First-principles data

hafnon (HfO4Si), Cu(Hf), μ_tot(q = -1) = 2 μB, μ_tot(q = -2) = 1 μB
functional: HSE06 hybrid DFT
remark: the carrier changes its orbital on the way; from an extrapolated curve; such barriers missed their lab check, and real ones can be far lower
Eb,p (classical, CC diagram, q = -2 before capture): 0.02 eV

4H-CSi, (Cl(C) + F(i)) complex, C(k) site, total magnetization 0 μ_B (q = +2) and 1 μ_B (q = +1)
functional: HISS
remark: such barriers missed their lab check, and real ones can be far lower
Eb,p (classical, CC diagram, q = +1 before capture): 1.75 eV
hole capture barrier from Marcus theory (initial charge state +1): 1.68 eV

diamond cubic Si (Fd-3m), S on Si's site next to S on Si's site, net spin 1 μB at charge +1 and 0 μB at charge 0
functional: DD-r2SCAN
remark: depends on the cell's size; from an extrapolated curve; such barriers missed their lab check, and real ones can be far lower
height of the crossing point above the initial-state minimum in the configuration coordinate diagram, electron capture at q = +1: 0.67 eV

zinc-blende AsGa, Cu(Ga), μ_tot(q = -1) = 1 μB, μ_tot(q = -2) = 0 μB
functional: HISS
remark: from an extrapolated curve; such barriers missed their lab check, and real ones can be far lower
Eb,p (classical, CC diagram, q = -2 before capture): 0.57 eV

beta-Si3N4 (P63/m), Hf on Si's site next to Mg on Si's site, net spin 0 μB at charge 0 and 1 μB at charge -1
functional: HISS
remark: a lower electronic state was found; one vibration describes it poorly; such barriers missed their lab check, and real ones can be far lower
Eb,p (classical, CC diagram, q = -1 before capture): 0.41 eV
hole capture barrier from Marcus theory (initial charge state -1): 0.26 eV

rutile O2Ti (No. 136), Pd(Ti), μ_tot(q = +1) = 1 μB, μ_tot(q = 0) = 0 μB
functional: HSE06 hybrid DFT
remark: the same atoms are lower as another defect; depends on the cell's size; the host also self-traps holes; from an extrapolated curve; such barriers missed their lab check, and real ones can be far lower
Eb,p (classical, CC diagram, q = 0 before capture): 0.11 eV
hole capture barrier from Marcus theory (initial charge state 0): 0.10 eV

alpha-quartz O2Si (No. 154), (Al(Si) + Sn(Si)) complex, total magnetic moment 2 μB for q = +1 and 1 μB for q = 0, metastable configuration at q = 0
functional: HISS
remark: from an extrapolated curve; such barriers missed their lab check, and real ones can be far lower
Eb,p (classical, CC diagram, q = 0 before capture): 0.09 eV
hole capture barrier from Marcus theory (initial charge state 0): 0.10 eV

wurtzite AlN, As(N), μ_tot(q = +2) = 2 μB, μ_tot(q = +1) = 1 μB
functional: r2SCAN meta-GGA
remark: the spin is unsure; such barriers missed their lab check, and real ones can be far lower
Eb,p (classical, CC diagram, q = +1 before capture): 0.08 eV
hole capture barrier from Marcus theory (initial charge state +1): 0.08 eV

A-type La2O3, Sb(La), total magnetic moment 0 μB for q = +2 and 1 μB for q = +1, metastable configuration at q = +2
functional: r2SCAN meta-GGA
remark: one charge is never the lowest (negative U); the host also self-traps holes; such barriers missed their lab check, and real ones can be far lower
Eb,p (classical, CC diagram, q = +1 before capture): 0.00 eV
hole capture barrier from Marcus theory (initial charge state +1): 0.01 eV

baddeleyite (O2Zr), vanadium at the zirconium position, μ_tot(q = 0) = 1 μB, μ_tot(q = -1) = 2 μB
functional: HSE06 hybrid DFT
remark: the carrier changes its orbital on the way; from an extrapolated curve; such barriers missed their lab check, and real ones can be far lower
height of the crossing point above the initial-state minimum in the configuration coordinate diagram, electron capture at q = 0: 0.45 eV

B1 MgO, Sn(Mg), μ_tot(q = +2) = 0 μB, μ_tot(q = +1) = 1 μB
functional: HSE06 hybrid DFT
remark: one charge is never the lowest (negative U); such barriers missed their lab check, and real ones can be far lower
Eb,p (classical, CC diagram, q = +1 before capture): 1.57 eV

monoclinic HfO2, (S(O) + V(O)) complex, O sites with 3 Hf ligands, mean bond length 2.08 Å, and 3 Hf ligands, mean bond length 2.08 Å, net spin moment 0 μB when the charge is 0 and 1 μB when it is -1, metastable geometry at charge 0
functional: HISS
remark: one charge is never the lowest (negative U); such barriers missed their lab check, and real ones can be far lower
height of the crossing point above the initial-state minimum in the configuration coordinate diagram, electron capture at q = 0: 0.04 eV
Marcus-theory energy barrier to electron capture, initial charge 0: 0.04 eV

sphalerite SeZn, V(Zn), μ_tot(q = -1) = 1 μB, μ_tot(q = -2) = 0 μB
functional: HISS
remark: such barriers missed their lab check, and real ones can be far lower
height of the crossing point above the initial-state minimum in the configuration coordinate diagram, electron capture at q = -1: 1.31 eV

monoclinic Ga2O3, (Li(Ga) + H(i)) complex, 4-fold O-coordinated Ga site, mean distance 1.84 Å, total magnetic moment 2 μB for q = +1 and 1 μB for q = 0
functional: HSE06 hybrid DFT
remark: the carrier changes its orbital on the way; the host also self-traps holes; such barriers missed their lab check, and real ones can be far lower
Eb,p (classical, CC diagram, q = 0 before capture): 0.00 eV
hole capture barrier from Marcus theory (initial charge state 0): 0.00 eV

bixbyite In2O3 (No. 206), Se(O), total magnetic moment 1 μB for q = +3 and 0 μB for q = +2, metastable configuration at q = +2
functional: r2SCAN meta-GGA
remark: it has rearranged away from the named sites; one charge is never the lowest (negative U); the host also self-traps holes; such barriers missed their lab check, and real ones can be far lower
Eb,p (classical, CC diagram, q = +2 before capture): 0.05 eV
hole capture barrier from Marcus theory (initial charge state +2): 0.05 eV

rutile SnO2 (P42/mnm), Ca on Sn's site, net spin 1 μB at charge -1 and 0 μB at charge -2
functional: HISS
remark: such barriers missed their lab check, and real ones can be far lower
height of the crossing point above the initial-state minimum in the configuration coordinate diagram, electron capture at q = -1: 0.11 eV
Marcus-theory energy barrier to electron capture, initial charge -1: 0.13 eV
hole capture barrier from Marcus theory (initial charge state -2): 0.03 eV

hexagonal GaN, (Ca(Ga) + P(N)) complex, total magnetic moment 1 μB for q = +2 and 0 μB for q = +1, metastable configuration at q = +1
functional: DD-r2SCAN
remark: it has rearranged away from the named sites; one charge is never the lowest (negative U); such barriers missed their lab check, and real ones can be far lower
height of the crossing point above the initial-state minimum in the configuration coordinate diagram, electron capture at q = +2: 1.32 eV
Marcus-theory energy barrier to electron capture, initial charge +2: 1.26 eV
hole capture barrier from Marcus theory (initial charge state +1): 0.02 eV

corundum (Al2O3), Ag(i), μ_tot(q = +2) = 1 μB, μ_tot(q = +1) = 0 μB
functional: DD-r2SCAN
remark: the same atoms are lower as another defect; from an extrapolated curve; such barriers missed their lab check, and real ones can be far lower
Eb,p (classical, CC diagram, q = +1 before capture): 0.48 eV

wurtzite ZnO (P63mc), Pb on Zn's site, net spin 0 μB at charge +2 and 1 μB at charge +1
functional: r2SCAN meta-GGA
remark: from an extrapolated curve; such barriers missed their lab check, and real ones can be far lower
height of the crossing point above the initial-state minimum in the configuration coordinate diagram, electron capture at q = +2: 0.08 eV

C-type O3Y2, Zn(Y), yttrium site having 6 oxygen neighbours, mean distance 2.28 Å, excess of spin-up over spin-down worth 3 μB at charge +2 and 2 μB at charge +1, charge +1 relaxed to a metastable form
functional: HSE06 hybrid DFT
remark: the same atoms are lower as another defect; the spin is unsure; the carrier changes its orbital on the way; the host also self-traps holes; such barriers missed their lab check, and real ones can be far lower
Eb,p (classical, CC diagram, q = +1 before capture): 0.11 eV

rutile GeO2 (No. 136), Fe(Ge), total magnetic moment 4 μB for q = 0 and 5 μB for q = -1, metastable configuration at q = 0
functional: r2SCAN meta-GGA
remark: a lower electronic state was found; such barriers missed their lab check, and real ones can be far lower
height of the crossing point above the initial-state minimum in the configuration coordinate diagram, electron capture at q = 0: 0.09 eV
Marcus-theory energy barrier to electron capture, initial charge 0: 0.14 eV
Eb,p (classical, CC diagram, q = -1 before capture): 0.00 eV
hole capture barrier from Marcus theory (initial charge state -1): 0.00 eV

GaInO4Zn (No. 10), (Li(Zn) + N(O)) complex, cation-ordered structure, O site coordinated by 2 Ga + 2 Zn, average distance 2.03 Å, total magnetic moment 1 μB for q = +3 and 2 μB for q = +2, metastable configuration for q = +3
functional: HSE06 hybrid DFT
remark: it has rearranged away from the named sites; one charge is never the lowest (negative U); one charge would lose its carrier to a band; such barriers missed their lab check, and real ones can be far lower
Eb,p (classical, CC diagram, q = +2 before capture): 0.39 eV

O4SiZr (No. 141), Al(Si), μ_tot(q = +1) = 2 μB, μ_tot(q = 0) = 1 μB
functional: HISS
remark: the same atoms are lower as another defect; from an extrapolated curve; such barriers missed their lab check, and real ones can be far lower
Eb,p (classical, CC diagram, q = 0 before capture): 0.07 eV
hole capture barrier from Marcus theory (initial charge state 0): 0.07 eV

HfO4Zr (No. 7), C(O), O position, neighbour shell 1 Hf + 2 Zr averaging 2.11 Å, spin moment 0 μB at q = 0, 1 μB at q = -1, metastable at q = -1
functional: r2SCAN meta-GGA
remark: one charge is never the lowest (negative U); a lower electronic state was found; one vibration describes it poorly; from an extrapolated curve; such barriers missed their lab check, and real ones can be far lower
height of the crossing point above the initial-state minimum in the configuration coordinate diagram, electron capture at q = 0: 0.10 eV